{"compound": "BaZn2Al5", "space_group": "Immm", "system": "(100) face, 8.5 Å film", "method": "r²SCAN", "density of states within about 0.2 eV of the Fermi energy [states/eV per atom]": 0.328}
{"compound": "Fe15Si", "space_group": "Pm-3m", "system": "neutral vacancy on the Fe sublattice (site 2 of 4), 32-atom cell, Fe-rich", "method": "PET-OMat-S (machine-learned potential)", "defect formation enthalpy ΔH_f [eV]": 2.0}